| formula | system | theory | remark | result |
|---|---|---|---|---|
| CoCp(CO)2 adsorbed on bare TiN(111), ending in Ti | not dissociated, surface concentration 1.08E14 cm-2 | r2SCAN+rVV10 | partly dissociated, with a bond stretched by over 18%; may include a change of the slab's magnetic state; the slab's magnetism is unchecked; the slab's magnetism is probably much exaggerated | deformation energy of the surface 0.63 eV; deformation energy of the adsorbate 11.76 eV; adsorbate-surface interaction energy relative to the deformed fragments -20.13 eV; non-local van der Waals contribution to the adsorption energy -0.95 eV |
| Ta(NMe2)5 adsorbed on Ge(100)-(2×1), with one H on each dimer atom | not dissociated, surface concentration 0.78E14 cm-2 | r2SCAN+rVV10 | at best metastable, as a reacted form is lower in r2SCAN+rVV10 | deformation energy of the surface 0.02 eV; deformation energy of the adsorbate 0.03 eV; adsorbate-surface interaction energy relative to the deformed fragments -0.86 eV; non-local van der Waals contribution to the adsorption energy -0.67 eV |
| WCl5 on aminated monoclinic-phase HfO2(001), 3.8 μ₂-NH2 and 3.8 μ₂-OH per nm² | not dissociated, surface concentration 0.95E14 cm-2 | r2SCAN+rVV10 | partly dissociated, with a bond stretched by over 18%; the surface is metastable, as it has a lower form | deformation energy of the surface 2.29 eV; deformation energy of the adsorbate 3.57 eV; adsorbate-surface interaction energy relative to the deformed fragments -7.91 eV; non-local van der Waals contribution to the adsorption energy -0.75 eV; ΔE_ZPE on adsorption 0.04 eV; top harmonic vibrational wavenumber of the adsorbate 359 cm^-1 |